Calculated properties

Nb₂Cu (space group P4/nmm, #129), (001) facet, 9.0-Å-thick slab; HSE06 (remark: doubtful: it includes the strain energy of another functional's geometry); γ_surf 3.06 J/m²
InGa₃BP₅ (space group R3m, #160), (11-20) facet, 3.8-Å-thick slab; HISS; VBM depth below vacuum 6.10 eV
Y₅SnSe₄ (space group I4/m, #87), I_{Se} defect, substituted fraction x = 1/12; HSE06; energy of substitution 2.43 eV
Ag₄Bi₂Sb₂TeSe₇ (space group P1, #1), intermediate pair; r2SCAN; d_min(Te–Te) 4.456 Å
Hf₃ZrC₂N₂ (space group R3m, #160), Si_{C} defect (next to 3 Hf and 3 Zr), substituted fraction x = 1/8; HSE06; N(E) within ~0.4 eV of E_F 0.201 states/eV per atom
Ba₃LaRuZnO₈ (space group Amm2, #38); PBEsol; E_f -2.34 eV atom⁻¹
MgZn₂S₃ (space group Imm2, #44), (010) facet, 5.8-Å-thick slab; sX-LDA; VBM depth below vacuum 7.04 eV
Mn₂FeCo, (11-20) film, ca. 7 Å thick, outermost manganese exchanged for nickel; HSEsol; N(E) within ~0.2 eV of E_F 0.277 states/eV per atom; spin polarization near E_F -4.63 %; maximum site-projected spin moment 3.998 μB
SrAsH (space group P2₁/m, #11); r²SCAN+D3(BJ)+SOC; harmonic average of the effective mass of holes over crystal directions 0.279 mₑ
MgCd₂SSe₂ (space group Immm, #71), (100) facet, 7.8-Å-thick slab; BLYP; electron affinity (EA) 4.36 eV
Ge₆SSeTe₄ (space group P1, #1), neutral Va_{Ge} defect (next to 1 S and 5 Te), 24-site supercell; HSE06; calculated largest eigenvalue gap in the neighborhood of the Fermi level 1.000 eV; calculated electronic gap between occupied and empty levels 0.000 eV
La₄Cd₂Zn₂Sb₃PO₄ (space group Fmm2, #42); PBEsol; crystallographic density D_x 6.865 g/cm3; average nearest-neighbor distance 2.530 Å; a-axis length 8.412 Å; lattice constant b 8.429 Å; cell length c 18.71 Å; average bond length from Sb to its 4 closest atoms 2.799 Å
CdSn₂O₂Br₂, N_{O} defect in a sheet, 10% N substitution; LDA; electron affinity (EA) 5.81 eV
BaMgAg₂In (space group I-4m2, #119), (100) facet, 6.8-Å-thick slab; r²SCAN+SOC (remark: doubtful); N(E) within ~0.2 eV of E_F 0.434 states/eV per atom
ZnSeF (space group C2, #5); r2SCAN; calculated E_g (direct) 1.988 eV
Li2ZrO3 (space group Cmmm), (100) surface, 6.3 Å film; r2SCAN; γ_surf 1.19 J/m²
BiSbSeTe₂, Br_{Te} defect (next to 3 Bi) in a sheet, 7.14% Br substitution; r2SCAN; thickness d from the bottommost to the topmost atom 7.065 Å; mean dopant-site bond length (CN = 3) 3.103 Å; ΔA_atom/A_atom 1.915 %
CZTS (Cu₂ZnSnS₄) (space group Pmn2₁, #31), Te_{S} defect (site 1 of 3), substituted fraction x = 1/16; PBEsol; calculated largest eigenvalue gap in the neighborhood of the Fermi level 0.505 eV; calculated electronic gap between occupied and empty levels 0.046 eV
Nb₄Ga₂BC (space group P-31m, #162); BEEF-vdW; N(E) within ~0.4 eV of E_F 0.382 states/eV per atom
In2CoNiSb2, (11-20) film, about 9 Å thick ({110} on the underlying cubic axes), with Ag for the outermost Co; PBEsol; average nearest-neighbor distance 2.611 Å; thickness d from the bottommost to the topmost atom 7.095 Å; distance from a substituent to the closest unsubstituted atom of the slab 2.820 Å
IrRhZn₄Si₂ (space group P-6m2, #187), (11-20) facet, 8.1-Å-thick slab; HSE06; N(E) within ~0.2 eV of E_F 0.199 states/eV per atom
Ag₄Al₃GaTe₈ (space group Cm, #8); r2SCAN; N(E) within ~0.4 eV of E_F 0.066 states/eV per atom; AgAlTe₂–AgGaTe₂ mixing energy (Pmn21 endmembers as reference) 0.044 meV/atom
Fe₃Co₂Ni₃ (space group P3m1, #156); PBEsol; E_f 0.03 eV atom⁻¹
Ag2CrGaF8 (space group Cmmm); r2SCAN; E_f -2.35 eV atom⁻¹
Cu₈Si (space group I4/mmm, #139), (100) facet, 15.0-Å-thick slab; r2SCAN; workfunction 4.30 eV
Ce₄B₃C₅ (space group Pmm2, #25); r2SCAN; N(E) within ~0.4 eV of E_F 0.664 states/eV per atom
Zr₂TiMo₃N₆ (space group P312, #149), neutral Zr_{Mo} defect (site 1 of 3), 36-site supercell; HSE06; N(E) within ~0.4 eV of E_F 0.239 states/eV per atom
La2C2O (space group C2/c), (010) surface, 6.4 Å film; HSE12s; N(E) within ~0.2 eV of E_F 0.413 states/eV per atom
La₆IrTe₂ (space group P31m, #157); r²SCAN+D3(BJ); N(E) within ~0.4 eV of E_F 0.953 states/eV per atom
CoPt₃ (space group Pm-3m, #221), (111) facet, 6.6-Å-thick slab; optB86b-vdW; workfunction 5.56 eV
Ba₂SrCl₆ (space group Immm, #71), (110) facet, 8.2-Å-thick slab; optB86b-vdW (remark: doubtful: it includes the strain energy of another functional's geometry); γ_surf 0.31 J/m²
EuCuSb (space group P6₃/mmc, #194), Pb_{Sb} defect, substituted fraction x = 1/8; PBEsol (remark: doubtful); N(E) within ~0.4 eV of E_F 2.574 states/eV per atom